DFT results

| Compound | System | Functional | Remark | Gibbs energy of reaction at 25 °C [kJ/mol] |
|---|---|---|---|---|
| aqueous reaction H2O + [Si(OH)3(OGa(OH)3)]⁻ → Si(OH)4 + [Ga(OH)4]⁻ | pure water as a continuum only, non-dissociated solutes at 1 mol/L | PBE0-D3(BJ)/SMD//B3LYP-D4 | checked against only a few measurements | 19.9 |